compound & system & functional & remark & zero-point energy contribution to the forward reaction barrier for hydrogen (¹H) [eV] & zero-point energy correction to the forward activation energy, with deuterium [eV] & zero-point vibrational energy correction to the reverse activation barrier, ordinary hydrogen (¹H) [eV] & ΔZPE of the reverse barrier with deuterium [eV] & ΔE_ZPE (reaction, H) [eV] & reaction-energy shift from zero-point motion for ²H [eV] \\
\hline
Ge_2O≡Ge dangling bond near the Ge(001)/SiO2 interface & 0.6 Å into the Ge from interface 1, total charge 0, reaction: Ge• + HF → Ge-F + H & r2SCAN & one path at one site in one model; the released atom ends up bonded, not free; the reactants have a lower arrangement; only H's modes are counted; not checked against measurements & -0.160 & -0.113 & -0.109 & -0.077 & -0.050 & -0.036 \\
Si dangling bond with three C back bonds near the interface of SiO2 on 4H-SiC{0001} polar faces & 0.8 Å into the 4H-SiC from interface 1, the Si face, (0001), of 4H-SiC against SiO2, total charge 0, reaction: Si-H + HF → Si-F + H2 & r2SCAN & one path at one site in one model; only H's modes are counted; not checked against measurements & -0.147 & -0.104 & 0.036 & 0.025 & -0.182 & -0.129 \\